When the dissociation of adsorbed Cp into adsorbed cyclo[CCHCHCHCH] and an adsorbed H atom on Mo(111) is calculated with RPBE//rev-vdW-DF2 (remark: not checked against measurements), the ΔE of reaction with adsorbates at infinite separation is 0.10 eV.
When an antipolar Pbca ZrO2 (100) slab in vacuum (6 cation layers) (Miller indices referred to a 10.1 × 5.3 × 5.1 Å cell, under -1.5% biaxial strain, clean surfaces) is calculated with r2SCAN+rVV10 (remark: not checked against measurements), the cation interlayer distance d_1,2, counted from the surface and averaged over the two sides of the slab is 2.322 Å, the cation interlayer distance d_2,3, counted from the surface and averaged over the two sides of the slab is 2.738 Å and the cation interlayer distance d_3,4, counted from the surface and averaged over the two sides of the slab is 2.362 Å.
When the gas-phase dissociative ionization e⁻ + HiPr-fmd → (CH3)2CHNCHNH + iPr⁺ + 2 e⁻ (parent molecule: N,N'-diisopropylformamidine) is calculated with r2SCAN-D4//ωB97X-D3(BJ), the thermochemical reaction threshold ΔE(0 K) is 10.47 eV.
We ran r2SCAN molecular dynamics on a primary knock-on oxygen atom in Al2O3 (aluminium oxide) (corundum structure, PKA coordinated by 4 Al, 190-atom supercell at 0 K, recoil direction [-0.23 1 -0.77 0.51], 55° from the direction to a bonded neighbor, impact parameter 0.7 Å with the O atom 2.6 Å ahead) (remark: this method missed its lab check in oxides; from the kinematics of one head-on collision with a free atom) and found that its minimum incident H ion energy to transfer the threshold displacement energy (any surviving defect) is 168 eV, its minimum incident He ion energy to transfer the threshold displacement energy (any surviving defect) is 58.4 eV, its minimum incident B ion energy to transfer the threshold displacement energy (any surviving defect) is 38.9 eV, its minimum incident F ion energy to transfer the threshold displacement energy (any surviving defect) is 37.7 eV, its minimum incident Ar ion energy to transfer the threshold displacement energy (any surviving defect) is 45.8 eV and its minimum incident As ion energy to transfer the threshold displacement energy (any surviving defect) is 64.5 eV.
When an O atom (bonded to 1 In and 2 Zn; 3.05 Å from the defect) at an O vacancy (charge +2; the missing O was bonded to 1 In, 1 Ga and 1 Zn; nearest metals Zn at 2.4 Å, In at 2.9 Å, Ga at 3.2 Å, Ga at 3.3 Å and Ga at 3.4 Å) in amorphous In-Ga-Zn oxide (In:Ga:Zn = 1:3:2) is calculated with LAK on r2SCAN geometries (remark: such values missed their lab check; a learned potential made the glass), the ¹⁷O quadrupolar coupling constant C_Q is 3.99 MHz.
When In replacing Al in 2H-aluminum nitride (electrically neutral, 1x10^20 defects/cc) is calculated with PBEsol (partly with r2SCAN force constants) + T-matrix and Boltzmann transport (remark: the same calculation in r2SCAN missed its lab check), the average phonon-defect scattering rate at 2 THz due to the mass difference only is 2.0 ns⁻¹, the average phonon-defect scattering rate at 3 THz due to the mass difference only is 19 ns⁻¹, the average phonon-defect scattering rate at 4 THz due to the mass difference only is 180 ns⁻¹, the average phonon-defect scattering rate at 6 THz due to the mass difference only is 110 ns⁻¹, the average phonon-defect scattering rate at 8 THz due to the mass difference only is 65 ns⁻¹ and the average phonon-defect scattering rate at 12 THz due to the mass difference only is 64 ns⁻¹.
We ran r2SCAN-D4/SMD//B3LYP-D4 with 12 explicit outer waters on the acid dissociation [MoO2F(OH)(H2O)2] ⇌ [MoO3F(H2O)2]⁻ + H⁺ in water (remark: the same calculation in ωB97M-V/SMD missed its lab check; the method's mean absolute error on like measurements is 2.6 log units) and found that its acidity constant pK_a at 25 °C is 2.0.
We ran r2SCAN with HSE06 band edges on interstitial Ni in 3C-SiC (space group F-43m) (remark: a lower state may be missing; less sure for a partly filled d or f shell; a charge may not be stable) and found that its double donor level (2+/1+) above E_v is 0.18 eV and its double donor level (2+/1+) below E_c is 2.05 eV.
We ran rev-vdW-DF2 on the reaction Mo(NH)Br4* → MoBr4* + NH* on Mo/N-terminated β-Mo2N(001) (remark: further bonds break past the saddle) and found that its d_TS(Mo-N), breaking bond is 2.85 Å, its magnitude of the TS imaginary frequency with the slab atoms held fixed is 280 cm-1, its net adsorbate charge at the transition state from Bader analysis is -1.77 e and its ZPE(TS) − ZPE(reactant state) is -0.05 eV.
We ran r2SCAN+rVV10//rev-vdW-DF2 on the dissociation of SiCl2OC(CH3)(CHC(CH3)(O))* into acac* and SiCl2* on Ru/Si-terminated RuSi(110) (CsCl structure) (acac: acetylacetonate) (remark: not checked against measurements) and found that its ΔE of reaction with adsorbates at infinite separation is 0.77 eV.
When Au on Cu's site at the 1/2⟨110⟩ edge dislocation in Cu (space group Fm-3m) (Burgers vector 1/2⟨110⟩, line along ⟨112⟩, glide plane (111), one defect per 8.7 Å of line) is calculated with DFT-PBEsol, the distance between Au and its closest neighboring atom in the bulk is 2.58 Å and the Löwdin charge of Au in the bulk is 0.14 e.
When the CH3NC(CH3)O adsorbate on Ru(10-11) is calculated with rev-vdW-DF2 (remark: this method missed its lab check), the formation energy referenced to gas-phase CH4, NH3, H2O and H2 is 1.45 eV.
We ran ωB97M-V//ωB97X-D3(BJ) on the gas-phase dissociative ionization e⁻ + ZnEt(iPr) → Zn(iPr)⁺ + C2H5 + 2 e⁻ (remark: not checked against measurements) and found that its thermochemical reaction threshold ΔE(0 K) is 9.50 eV.
When Sc replacing La in hexagonal lanthanum(III) oxide (space group P-3m1) is calculated with DFT-HSE06 (remark: less sure for a partly filled d or f shell; r2SCAN misplaces the host's 4f levels; a charge may not be stable; the host's gap may be too narrow), the acceptor level (0/1-) above E_v is 4.90 eV, the acceptor level (0/1-) below E_c is 0.37 eV, the double acceptor level (1-/2-) above E_v is 4.96 eV and the double acceptor level (1-/2-) below E_c is 0.31 eV.
We ran TASK on r2SCAN+rVV10 geometries on an orthorhombic (Pca2_1) HfO2(001) ferroelectric capacitor with Ti(0001) electrodes at zero bias (t = 8 cation layers, hcp Ti strained to film, monodomain, abrupt interfaces, P = 0 for cubic fluorite) (remark: the same calculation in r2SCAN+rVV10 missed its lab check; includes any change in the interface's bonding) and found that its n-type Schottky barrier for P away from the electrode relative to P toward it is 0.51 eV.
When Si substituting for Al at the coincidence interface of NiAl(110) with bcc Ta(110) (substituting on the most open Al site, one solute atom per 0.70 nm², matched at 2:3 surface cells, rotated by 0°, Ta strained by 0.1% and 0.1%) is calculated with DFT-r2SCAN (remark: not checked against measurements; an idealized interface, with no sites tried inside the Ta), the E_seg relative to a substitutional site in bulk NiAl (negative if bound) is -0.32 eV.
When a N–vacancy defect pair (N_O–V_O) in B1 magnesia (charge -1, atom: Mg with 1 N at 2.05 Å and 4 O at 2.11 to 2.16 Å, 2.1 Å from the defect) is calculated with PBEsol ΔSCF on r2SCAN geometries (remark: such values missed their lab check, which had only other elements; the frozen core may make Mg's shifts 10 to 20% too large), the ΔE_B(Mg 2p) relative to the perfect crystal is -1.22 eV.
We ran DFT-PBEsol on Be-doped polar orthorhombic ZrO2 (Pca2₁) with Be on 3.12% of cation sites and charge-compensating vacancies on 1.56% of O sites (biaxially strained (-2%) (001) film, one Zr31BeO63 special quasi-random supercell, monodomain state, direction 1 the long axis and direction 3 the polar axis, with P measured from fluorite) (remark: not checked against measurements; functionals disagree widely) and found that its piezoelectric coefficient e33 is -1.21 C m⁻².
When H3PO4 attack on a Ga(OH)2(H2O)-OGa(OH)2(H2O) cluster representing Ga2O3 with Ga–O bond rupture in aqueous medium (explicit solvation by 3 further H2O, 1 mol dm⁻³ etchant, mechanism in which the metal first coordinates the new ligand) is calculated with PBE0-D3(BJ)/SMD//B3LYP-D4 (remark: this method missed its lab check; the change with temperature is unreliable; the metal has fewer neighbors than in many solids, so may react far more easily than its film; the metal may hold too few waters; ωB97M-V's barriers on metals are below measured ones; forms with a further bridge, which can be much lower, were left out), the log₁₀(k_TST/s⁻¹) per bond (80 °C, [etchant] = 1 M) is 8.7 and the log₁₀(k_TST/s⁻¹) per bond (160 °C, [etchant] = 1 M) is 8.9.
When the reaction Hf(MeCp)2Me2 → Hf(MeCp)2Me* + Me* (opening one of the surface's Si-Si bonds; Hf(MeCp)2Me2 = dimethylbis(methylcyclopentadienyl)hafnium) on H-terminated Si(100)-(2×1), one H per surface dimer atom (10 Pa gas pressure, 1.18 nm² cell) is calculated with transition-state theory on r2SCAN+rVV10 (remark: this method missed its lab check on sticking probabilities; a lower path may exist; a structure isn't fully relaxed; crowded by its periodic images; with estimated vibrations), the log10 of the prefactor of the reaction from the adsorbed state in s⁻¹ at 250 °C is 11.8 and the log10(k/s⁻¹) from the adsorbed state at 250 °C is -5.9.
We ran r2SCAN ΔSCF on r2SCAN+rVV10 geometries on a Cl atom (bonded to Hf; one of 3 alike) of intact adsorbed HfCl4 on fluorinated monoclinic HfO2(-111), with 18.3 F per nm² (coverage 0.76 per nm²) (remark: not checked against measurements; the surface is metastable, as it has a lower form; partly dissociated, with a bond stretched by over 18%; a bond of the surface opens) and found that its chemical shift ΔE_b of the chlorine 2p3/2 binding energy relative to chlorine bonded to hafnium in HfCl4 vapour is -1.31 eV, its initial-state contribution to the Cl 2p3/2 core-level shift relative to Cl bonded to Hf in gas-phase HfCl4 is -0.34 eV and its final-state term of ΔBE(Cl 2p3/2) vs. gas-phase HfCl4 (reference Cl bonded to Hf) is -0.97 eV.
We ran r2SCAN+rVV10 on Ni adatom on free-standing single-layer 1H-MoS2 containing three empty S columns about one ring (at its adsorption site) and found that its Q_B(Ni) is -0.16 e, its m_Hirshfeld(Ni) is 0.57 μ_B, its total magnetic moment is 2 μ_B and its shortest Ni-Mo distance is 2.41 Å.
We ran rev-vdW-DF2//r2SCAN+rVV10 on MoO2Cl2 adsorbed on a full inhibitor layer of HCOOH (bound by HCOOH + OH* → CHO2* + H2O; 4.1 per nm²), less one molecule per cell, on amorphous SiO2 surface bearing 4.1 OH groups per nm² (in-plane cell area 1.45 nm²) (remark: not checked against measurements; one patch of a glass that a learned potential made; the slab has a lower form) and found that its adsorption energy for molecular (undissociated) adsorption, negative if favourable is -0.86 eV.
We ran r2SCAN+rVV10 on antipolar orthorhombic Pbca ZrO2 with cation fractions of 3.12% scandium and 3.12% niobium (stress-free, Zr30ScNbO64 SQS supercell, one configuration) and found that its effective CN of O is 3.4 and its mean bond length of oxygen atoms is 2.142 Å.
When antipolar orthorhombic (Pbca) ZrO2 with Ge on 6.25% of the cation sites, with the dopants filling adjacent cation planes in turn, normal to the polar phase's c axis (stress-free, Zr30Ge2O64 cell) is calculated with DFT (LDA) (remark: not checked against measurements), the min(a_pc, b_pc, c_pc) is 4.971 Å, the intermediate pseudo-cubic cell parameter is 5.017 Å and the longest pseudocubic lattice constant is 5.188 Å.
We ran ωB97M-V/SMD//B3LYP-D4 with no outer waters on the aqueous conversion of [TiO(H2O)5]²⁺ (octahedral, singlet) to [TiO(H2O)6]²⁺ (pentagonal bipyramidal, singlet) (balanced with H2O(l)) (remark: not checked against measurements) and found that its standard Gibbs energy change (ΔG°, 25 °C) is 32.3 kJ mol⁻¹.
We ran HSE06 on r2SCAN geometries on a Zn atom (bonded to 4 O; 2.66 Å from the defect) at interstitial H (charge -1; as a hydroxyl; nearest metals Zn at 2.6 Å, Zn at 2.6 Å, Zn at 2.6 Å, Zn at 2.7 Å and Zn at 2.7 Å) in amorphous Ga-Zn-O with Ga:Zn = 2:1 (remark: such values missed their lab check; a learned potential made the glass; metals trap two of the electrons, and in HSE06 such forms are almost never as stable as charge +1; includes a lasting rearrangement of the glass) and found that its ⁶⁷Zn C_Q is 16.8 MHz.
We ran rev-vdW-DF2 on SiH2I2 adsorbed on the Si-precovered (2.6 nm⁻²), Ni/Si-terminated (111) surface of NiSi (slab cell with a surface area of 1.16 nm²) (remark: this method missed its lab check on clean surfaces) and found that its surface binding energy of the adsorbate, E_b (negative if bound) is -0.61 eV.
When polar orthorhombic (Pca21) Hf0.5Zr0.5O2 with La on 6.25% of the cation sites and P on 6.25% of the cation sites (stress-free, one quasi-random Hf14Zr14La2P2O64 cell) is calculated with DFT (LDA) (remark: not checked against measurements; the polar phase is strongly distorted; a more distorted form of the stress-free polar phase is lower), the cell length a is 5.235 Å, the b-axis lattice parameter is 5.031 Å and the lattice constant c is 5.067 Å.
When the gas-phase reaction Sc(NMe2)3 + NH3 → Sc(NH2)(NMe2)2 + HNMe2 is calculated with PBE0-D3(BJ), the magnitude of the imaginary vibrational frequency at the first-order saddle point is 1306 cm-1, the d_TS(N-H), breaking bond is 1.297 Å, the d_TS(Sc-N), breaking bond is 2.181 Å, the d(N-H) of the forming bond in the transition state is 1.337 Å and the d(Sc-N) of the forming bond in the transition state is 2.202 Å.
When Nb4V2Si5 (space group Ibam) (geometry optimized at the r²SCAN level, axis convention c < a < b) is calculated with LAK + Boltzmann transport with a constant mean free path (remark: not checked against measurements), the orbital MR (B ⊥ I, Bλ = 100 T nm, three-axis average) is 5.5 %, the orbital MR (B ⊥ I, Bλ = 1000 T nm, three-axis average) is 100 %, the orbital magnetoresistance with field parallel to current (average of three axes, B times mean free path = 100 T nm) is 2.6 % and the orbital magnetoresistance with field parallel to current (average of three axes, B times mean free path = 1000 T nm) is 30 %.
When anatase TiO2 with 2 Nd for Ti and 1 O vacancy in 16 formula units (lowest arrangement found, stress-free, space group P1, the ideal anatase cell's axes a ≤ b) is calculated with r2SCAN+rVV10 (remark: not checked against measurements; includes local shifts around the defects), the mean polar displacement Δ_Ti along a is 0.020 Å, the average polar displacement of Ti along b is 0.009 Å and the average c-axis polar displacement of titanium atoms is 0.044 Å.